First-principles data

Ta₁₁NiSi₂₄ in C2, (111) slab, ISPIN = 1 by r²SCAN -> surface energy σ 1.9 J m⁻²
B2 iron monosilicide, (211) slab, ISPIN = 1 by r²SCAN -> surface energy σ 2.3 J m⁻²
sigma-phase Ta₂Ir, (101) slab by r²SCAN -> surface energy σ 3.0 J m⁻²
In₂SnBr₆ in R3, (202̄5) slab by r²SCAN+rVV10 -> surface energy σ 0.2 J m⁻²
NaBa₃SbO₆ in R3̄c, (123̄2) slab by r²SCAN -> surface energy σ 1.0 J m⁻²
CaThMn4Ge4 in Cmmm, (100) surface by r²SCAN -> surface energy σ 1.2 J m⁻²
ordered MgTe₀.₇₅S₀.₂₅ in Pmn2₁, (010) slab by r²SCAN+rVV10 -> surface energy σ 0.5 J m⁻²
Ta₂WRu in Fm3̄m, (110) slab by r²SCAN -> surface energy σ 3.1 J m⁻²
ordered GeTe₀.₈₇₅Se₀.₁₂₅ in R3m, (0001) slab by r²SCAN+rVV10 (remark: may be polar) -> surface energy σ 0.4 J m⁻²
TiB12 in Fm-3m, (311) surface by r²SCAN+rVV10 (remark: perhaps lowered by a distortion) -> surface energy σ 2.7 J m⁻²
MnCo in Pm3̄m, (310) slab by r²SCAN -> surface energy σ 2.3 J m⁻²
lead sesquioxide in P2₁/c, (102̄) slab by r²SCAN+rVV10 -> surface energy σ 0.7 J m⁻²
ordered Zr₀.₇₅Ti₀.₂₅SnO₃ in Pm, (100) slab by r²SCAN -> surface energy σ 0.7 J m⁻²
Ta₆ReAu in Pm3̄, (100) slab by r²SCAN+rVV10 -> surface energy σ 3.2 J m⁻²
Sc₄Sb₃Se in Cmmm, (201) slab by r²SCAN -> surface energy σ 0.5 J m⁻²
NbAu in P4/nmm, (110) slab by r²SCAN -> surface energy σ 1.7 J m⁻²
Y₅In₂O₂ in Imma, (010) slab by r²SCAN -> surface energy σ 0.9 J m⁻²
Cu₅O₂(AsO₄)₂ in P1̄, (001) slab by r²SCAN+U -> surface energy σ 0.7 J m⁻²
Mg₂ZnBN₃ in P6₃/mmc, (112̄0) slab by r²SCAN -> surface energy σ 1.2 J m⁻²
copper germanium telluride in Imm2, (011) slab by LDA -> surface energy σ 0.5 J m⁻²
orthorhombic Sr2Si in Pnma, (102) surface by r²SCAN+rVV10 -> surface energy σ 0.8 J m⁻²
Cu8Mg4Ge4AsTe15 in Cm, (100) surface by r²SCAN -> surface energy σ 0.3 J m⁻²
SrRh₃P₂ in C2/m, (100) slab by r²SCAN -> surface energy σ 1.2 J m⁻²
Mg₁₇Al₁₂ in I4̄3m, (100) slab by r²SCAN -> surface energy σ 0.8 J m⁻²
VCr₂C₂ in Cmcm, (130) slab by r²SCAN -> surface energy σ 2.0 J m⁻²
Cu₅GeO₄ in P2₁/c, (112̄) slab by r²SCAN (remark: perhaps lowered by a distortion) -> surface energy σ 0.6 J m⁻²
PdCu₂Se in Cmcm, (111) slab by RPBE -> surface energy σ 0.1 J m⁻²
Nb₄SiC₂ in P6₃/mmc, (0001) slab by r²SCAN -> surface energy σ 2.2 J m⁻²
Si7C in P-43m, (210) surface by r²SCAN+rVV10 -> surface energy σ 1.5 J m⁻²
MgZn₂O₃ in Cmc2₁, (100) slab by r²SCAN -> surface energy σ 1.2 J m⁻²
Ti6ZnSn in Pm-3, (210) surface by r²SCAN -> surface energy σ 1.7 J m⁻²
Mg6Cu2In in P-62m, (10-11) surface by r²SCAN -> surface energy σ 0.7 J m⁻²